Simulation summary

Task: estimate the PBEsol result for diffusion of the Al self-interstitial in bulk IrAl (remark: the same calculation in r2SCAN missed its lab check).
Answer: migration barrier E<sub>m</sub> 0.51 eV

Q: What does DD-PBE0 give for diffusion of the O self-interstitial along the (101) twin boundary in monoclinic ZrO2 (net charge -2 e) (remark: not checked against measurements; no finite-size charge correction)?
A: The migration energy along [010] is 0.73 eV, the migration energy along [-101] is 0.56 eV and the lowest activation energy for migration along the boundary minus that in the bulk is 0.34 eV.

Task: estimate the PBEsol result for Sn migration by the vacancy mechanism in diamond cubic Si (space group Fd-3m) (path: the lowest for long-range travel, on Si's site, paired with a vacancy of Si, charge -1).
Answer: diffusion barrier 1.15 eV

Task: estimate the PBEsol on r2SCAN geometries result for ruthenium interstitial migration in TiC (space group Fm-3m) (remark: not checked against measurements).
Answer: migration energy for three-dimensional diffusion 1.43 eV and dissolution energy of Ru at the rate-limiting saddle point (reference: bulk ruthenium) 9.02 eV

Task: estimate the RPBE result for an adatom of silicon on the Si-terminated (110) facet of TiSi in the FeB structure (most stable of the surface-atom displacements tried in the original surface cell) (remark: the same calculation in r2SCAN missed its lab check on pure metals' adatoms; a lower path may exist; uses lower magnetic states in which it wasn't relaxed; this form of the face wouldn't be stable in equilibrium).
Answer: E<sub>m⊥</sub>, migration barrier perpendicular to the [001] direction 1.20 eV and Q<sub>⊥</sub> (E<sub>f</sub> + E<sub>m</sub>) for diffusion perpendicular to [001], stoichiometric crystal at 300 °C 1.62 eV

Q: What does PBEsol on r2SCAN geometries give for vacancy-mediated migration of ruthenium in MoC (space group P-6m2) (substitutional on the Mo site, paired with V_Mo) (remark: not checked against measurements; activation energies built on it missed their lab check)?
A: The migration energy along [001] is 3.49 eV, the upper bound on the barrier to 3D long-range migration, E<sub>m</sub> is 3.88 eV and the highest saddle-point energy for solute jumps, relative to the most stable solute–vacancy pair is 2.27 eV.

Q: What does optB86b-vdW on r2SCAN geometries give for germanium interstitial migration in NiSi (space group Pnma) (short axis b, intermediate axis a, long axis c) (remark: not checked against measurements)?
A: The migration energy along [010] is 1.55 eV, the migration energy for three-dimensional diffusion is 1.79 eV, the dissolution energy of Ge at the rate-limiting saddle point (reference: bulk germanium) is 4.85 eV, the relative energy of the true interstitial configuration, referenced to the most stable configuration with the atom on a host site is 1.41 eV and the direct interstitial hopping barrier (no intermediate substitutional configuration) is 0.52 eV.

Task: estimate the PBEsol result for B migration by the interstitial mechanism in Au (space group Fm-3m) (path: the lowest for long-range travel).
Answer: diffusion barrier 0.76 eV

Q: What does r2SCAN give for the arsenic–vacancy pair moving on the silicon sublattice in C54 TiSi<sub>2</sub> (path: the lowest for long-range travel along one line) (remark: not checked against measurements)?
A: The diffusion barrier is 0.84 eV.

Q: What does PBEsol give for Ti migration by the interstitial mechanism in C (space group Fd-3m) (path: the lowest for long-range travel, charge 0)?
A: The diffusion barrier is 1.53 eV.

Q: What does DD-r2SCAN give for the fluorine–vacancy pair moving on the oxygen sublattice in hafnon (HfSiO<sub>4</sub>) (path: the lowest for long-range travel, charge +1) (remark: not checked against measurements)?
A: The diffusion barrier is 4.48 eV.

Task: estimate the r2SCAN result for silver interstitial migration in TaN (space group P-6m2) (remark: not checked against measurements; a lower, disordered structure isn't counted).
Answer: migration energy in the (001) plane 1.81 eV, upper bound on the barrier to 3D long-range migration, E<sub>m</sub> 3.82 eV, dissolution energy of Ag at the rate-limiting saddle point (reference: bulk silver) 16.38 eV, relative energy of the true interstitial configuration, referenced to the most stable configuration with the atom on a host site 0.40 eV and direct interstitial hopping barrier (no intermediate substitutional configuration) 2.74 eV

Task: estimate the HSE06 result for helium interstitial migration in 4H-SiC (space group P6<sub>3</sub>mc) (path: the lowest for long-range travel within one plane, charge 0) (remark: not checked against measurements).
Answer: diffusion barrier 2.16 eV

Task: estimate the RPBE result for Zn migration by the vacancy mechanism in hcp Co (space group P63/mmc) (path: the lowest for long-range travel within one plane, on Co's site, paired with a vacancy of Co).
Answer: diffusion barrier 0.91 eV

Q: What does RPBE on r2SCAN geometries give for cobalt interstitial migration in MoN (space group Pnma) (b < c < a) (remark: not checked against measurements; the perfect host can distort, which makes this less sure)?
A: The migration energy along [010] is 2.86 eV, the migration energy for three-dimensional diffusion is 3.22 eV and the dissolution energy of Co at the rate-limiting saddle point (reference: bulk cobalt) is 6.55 eV.

Task: estimate the PBEsol on r2SCAN geometries result for tantalum vacancy hopping in Ta<sub>2</sub>N (space group P-31m) (native-atom diffusion, not impurity diffusion) (remark: not checked against measurements; activation energies built on it missed their lab check).
Answer: migration energy in the (001) plane 3.68 eV and upper bound on the barrier to 3D long-range migration, E<sub>m</sub> 4.35 eV

Task: estimate the RPBE result for the Al atom adsorbed on the mixed Al–Zr termination of CrB-type ZrAl(001) (surface reconstruction not considered) (remark: the same calculation in r2SCAN missed its lab check on pure metals' adatoms; no saddle was resolved above the path's highest minimum; the saddle point is unconfirmed; uses lower magnetic states in which it wasn't relaxed; this ideal face wouldn't be stable in equilibrium).
Answer: migration energy along [100] 0.53 eV and E<sub>m⊥</sub>, migration barrier perpendicular to the [100] direction 1.73 eV

Task: estimate the PBEsol result for the yttrium–vacancy pair moving on the aluminum sublattice in wurtzite AlN (path: the lowest for long-range travel within one plane, charge -3) (remark: not checked against measurements).
Answer: diffusion barrier 2.64 eV

Q: What does PBEsol on r2SCAN geometries give for vacancy-mediated migration of copper in ZrB<sub>2</sub> (space group P6/mmm) (substitutional on the Zr site, paired with V_Zr) (remark: not checked against measurements; an upper bound; activation energies built on it missed their lab check)?
A: The migration energy in the (001) plane is 4.25 eV and the highest saddle-point energy for solute jumps, relative to the most stable solute–vacancy pair is 0.23 eV.

Q: What does PBEsol on r2SCAN geometries give for Na migration by the vacancy mechanism in W (space group Im-3m) (on W's site, paired with a vacancy of W) (remark: not checked against measurements)?
A: The migration energy for three-dimensional diffusion is 1.74 eV, the highest saddle-point energy for solute jumps, relative to the most stable solute–vacancy pair is 0.41 eV and the vacancy–solute binding energy, positive for attraction is 0.27 eV.

Task: estimate the HSE06 result for carbon interstitial migration in monoclinic HfO<sub>2</sub> (path: the lowest for long-range travel within one plane, charge -2) (remark: not checked against measurements).
Answer: diffusion barrier 2.14 eV

Task: estimate the RPBE result for the manganese–vacancy pair moving on the iridium sublattice in face-centered cubic Ir (path: the lowest for long-range travel).
Answer: diffusion barrier 2.31 eV

Task: estimate the RPBE result for the Ru vacancy on the Si-terminated (111) surface of CsCl-type RuSi (non-reconstructed surface, lowest-γ termination) (remark: the same calculation in r2SCAN missed its lab check on pure metals' adatoms; this ideal face wouldn't be stable in equilibrium).
Answer: E<sub>m</sub> 2.36 eV and E<sub>a</sub> of diffusion, formation energy included, stoichiometric crystal at 300 °C 2.78 eV

Q: What does r2SCAN give for the Si-site vacancy at the Pd/Si-terminated surface of the Fe<sub>2</sub>P-type Pd<sub>2</sub>Si(10-10) slab (non-reconstructed surface, lowest-γ termination) (remark: this method missed its lab check on pure metals' adatoms; the crystal distorts easily, so it may depend on the cell)?
A: The migration energy along [001] is 1.42 eV and the ΔE<sub>f</sub> + ΔE<sub>m</sub> for diffusive transport along [001], stoichiometric crystal at 300 °C is 2.00 eV.

Q: What does HSE06 on r2SCAN geometries give for molybdenum interstitial migration in TiAlN<sub>2</sub> (space group I4<sub>1</sub>/amd) (ordered phase of the alloy) (remark: not checked against measurements; a lower path may be missing; a hybrid on so coarse a k-mesh is unreliable in a metal)?
A: The migration energy for three-dimensional diffusion is 2.23 eV.

Task: estimate the HSE06 result for the silicon–vacancy pair moving on the gallium sublattice in β-Ga<sub>2</sub>O<sub>3</sub> (path: the lowest for long-range travel within one plane, charge -2) (remark: depends on the cell's size; not checked against measurements).
Answer: diffusion barrier 3.28 eV

Task: estimate the RPBE result for diffusion of the interstitial O along the Σ3 (112)[1-10] symmetric tilt grain boundary in CsCl-type NiAl (remark: not checked against measurements).
Answer: migration energy along [1-10] 0.78 eV, migration energy along [11-1] 0.99 eV, lowest activation energy for migration along the boundary minus that in the bulk 0.69 eV and migration barrier in the easiest direction minus the bulk's, plus the segregation energy -0.28 eV

Task: estimate the rev-vdW-DF2 result for diffusion of the Si vacancy in bulk tetragonal MoSi2 (remark: the same calculation in r2SCAN missed its lab check).
Answer: migration barrier E<sub>m</sub> 0.51 eV

Q: What does PBEsol on r2SCAN geometries give for aluminum interstitial migration in CoSi<sub>2</sub> (space group Fm-3m) (remark: not checked against measurements)?
A: The migration energy for three-dimensional diffusion is 2.84 eV and the dissolution energy of Al at the rate-limiting saddle point (reference: bulk aluminum) is 3.82 eV.

Q: What does PBEsol give for diffusion of the interstitial H in bulk CsCl-type RuAl (remark: not checked against measurements)?
A: The migration barrier E<sub>m</sub> is 0.19 eV.

Task: estimate the r2SCAN result for a vacancy (VRu) in Ru (space group P6<sub>3</sub>/mmc) (larger supercell with 250 lattice sites) (remark: this method missed its lab check on diffusion in compounds, but not in pure metals).
Answer: migration barrier in the basal plane 2.39 eV and activation energy for migration along [001] 2.46 eV

Task: estimate the r2SCAN result for indium interstitial migration in HfZrO<sub>4</sub> (space group Pc) (an ordered alloy, path: the lowest for long-range travel along one line, charge +3) (remark: depends on the cell's size; not checked against measurements).
Answer: diffusion barrier 2.27 eV